First-principles data

| Compound | Case | Method | Remark | Result |
|---|---|---|---|---|
| the reaction SiI2N(C(CH3)(NCH(CH3)2))(CH(CH3)2)* → SiIN(C(CH3)(NCH(CH3)2))(CH(CH3)2)* + I* on Ni/Si-terminated NiSi(111) | - | harmonic transition-state theory on optB88-vdW//rev-vdW-DF2 | the same calculation in rev-vdW-DF2 missed its lab check on barriers; the surface itself rearranges; the saddle has no imaginary mode on a rigid slab; close to its periodic image, so may depend on the cell's size | log10 of the backward rate constant in s⁻¹ (300 °C, per site at unit coverages) 7.2 |
| NH2* dissociation to NH* + H* on Si-terminated PtSi(011) (cell axes ordered b < a < c) | - | harmonic transition-state theory on rev-vdW-DF2 | this method missed its lab check on barriers; the surface itself rearranges | log10 of the backward rate constant in s⁻¹ (300 °C, per site at unit coverages) 4.1 |
| SiCl2* → SiCl* + Cl* on the Si-terminated tetragonal MoSi2(112) surface | - | harmonic transition-state theory on RPBE//rev-vdW-DF2 | the surface itself rearranges | log10 of the backward rate constant in s⁻¹ (300 °C, per site at unit coverages) 6.2 |
| reaction Al(CH3CH(CH2)CH3)2(Cp)* → Al(CH3CH(CH2)CH3)(Cp)* + CH3CH(CH2)CH3* on Al-terminated γ-TiAl(110) | - | harmonic transition-state theory on RPBE//rev-vdW-DF2 | the saddle has no imaginary mode on a rigid slab | log10 of the backward rate constant in s⁻¹ (300 °C, per site at unit coverages) 3.5; log10 of the reaction probability per collision from the gas (300 °C) -15.7 |
| elementary step IrHCl2* + H* → IrCl2* + H2* on Ir(111) | - | harmonic transition-state theory on RPBE//rev-vdW-DF2 | a bond is so stretched that an adsorbate may be little more than its pieces; only an estimate, as no saddle converged | log10 of the backward rate constant in s⁻¹ (300 °C, per site at unit coverages) 8.4 |
| WO2F* → WOF* + O* on the Si-terminated tetragonal WSi2(112) surface | - | harmonic transition-state theory on optB88-vdW//rev-vdW-DF2 | the same calculation in rev-vdW-DF2 missed its lab check on barriers; the surface itself rearranges; the saddle has no imaginary mode on a rigid slab; the barrier may be too low, as DFT didn't follow the whole path | log10 of the backward rate constant in s⁻¹ (300 °C, per site at unit coverages) 3.6 |
| reaction BH3* + F* → BH2* + HF* on Mo(110) precovered with 7.1 F per nm² | periodic surface cell of 1.12 square nanometres | harmonic transition-state theory on optB88-vdW//rev-vdW-DF2 | the same calculation in rev-vdW-DF2 missed its lab check on clean surfaces' barriers; the layer rearranges into a higher form than its reference, and a lower one may exist; an adsorbed state may be short-lived | log10 of the backward rate constant in s⁻¹ (300 °C, per site at unit coverages) 10.8 |
| the reaction Al(N(CH3)2)2(iPr-amd)* → Al(N(CH3)2)2* + iPr-amd* on Al/Ni-terminated NiAl(110) | iPr-amd: N,N'-diisopropylacetamidinate | harmonic transition-state theory on RPBE//rev-vdW-DF2 | the barrier may be too low, as DFT didn't follow the whole path | log10 of the backward rate constant in s⁻¹ (300 °C, per site at unit coverages) 2.3; log10 of the reaction probability per collision from the gas (300 °C) -23.8 |
| reaction Al(Cp)* → Al* + (Cp)* on Al-terminated θ-CuAl2(001) precovered with 10.9 Al per nm² | periodic surface cell of 1.46 square nanometres | harmonic transition-state theory on RPBE//rev-vdW-DF2 | an adsorbed state may be short-lived | log10 of the backward rate constant in s⁻¹ (300 °C, per site at unit coverages) 5.6 |
| dissociation step *RuO(CH2CHCHCH2) → *RuO + *CH2CHCHCH2 on the (10-15) facet of Ru | - | harmonic transition-state theory on r2SCAN+rVV10//rev-vdW-DF2 | the same calculation in rev-vdW-DF2 missed its lab check on barriers; the path may not begin at the reactant's pose; no saddle, as the path falls straight to the products | log10 of the backward rate constant in s⁻¹ (300 °C, per site at unit coverages) 5.1 |
| CH3NH(ads) → CH2NH(ads) + H(ads) on Si-terminated TaSi2(10-12) | - | harmonic transition-state theory on rev-vdW-DF2 | this method missed its lab check on barriers; the surface itself rearranges | log10 of the backward rate constant in s⁻¹ (300 °C, per site at unit coverages) 3.1 |
| reaction Ta(NH3)Cp(CO)2* → TaCp(CO)2* + NH3* on N-terminated ε-TaN(10-11) | - | harmonic transition-state theory on optB88-vdW//rev-vdW-DF2 | the same calculation in rev-vdW-DF2 missed its lab check on barriers; the barrier may be far too high, as the path may not begin at the reactant's lowest pose; only an estimate, as no saddle converged | log10 of the backward rate constant in s⁻¹ (300 °C, per site at unit coverages) 3.4 |
| reaction SiH2SiH2* → 2 SiH2* on Co/Si-terminated CoSi(100) precovered with 12.8 Si per nm² | periodic surface cell of 1.17 square nanometres | harmonic transition-state theory on r2SCAN+rVV10//rev-vdW-DF2 | the same calculation in rev-vdW-DF2 missed its lab check on clean surfaces' barriers; the slab's lower magnetic state isn't used | log10 of the backward rate constant in s⁻¹ (300 °C, per site at unit coverages) 3.5 |
| H abstraction from AlH(N(CH3)3)* by the Ni(111) surface giving Al(N(CH3)3)* + H* | - | harmonic transition-state theory on RPBE//rev-vdW-DF2 | - | log10 of the backward rate constant in s⁻¹ (300 °C, per site at unit coverages) 10.8 |
| Cl transfer from adsorbed SiH2Cl2 to the surface, leaving adsorbed SiH2Cl, on Si-terminated C54-TiSi2(111) already bearing 3.7 N(CH3)2 per square nanometer | periodic surface cell of 1.36 square nanometres | harmonic transition-state theory on rev-vdW-DF2 | this method missed its lab check on clean surfaces' barriers; the layer rearranges into a higher form than its reference, and a lower one may exist | log10 of the backward rate constant in s⁻¹ (300 °C, per site at unit coverages) 3.5; log10 of the reaction probability per collision from the gas (300 °C, if the layer doesn't block it) -10.0 |
| step in which adsorbed TaBr5 and adsorbed AlI3 react to give adsorbed AlBrI3 and adsorbed TaBr4 on Al-terminated Al3Ta(110) | - | harmonic transition-state theory on optB88-vdW//rev-vdW-DF2 | the same calculation in rev-vdW-DF2 missed its lab check on barriers; a bond is so stretched that an adsorbate may be little more than its pieces; further bonds break past the saddle | log10 of the backward rate constant in s⁻¹ (300 °C, per site at unit coverages) 1.5 |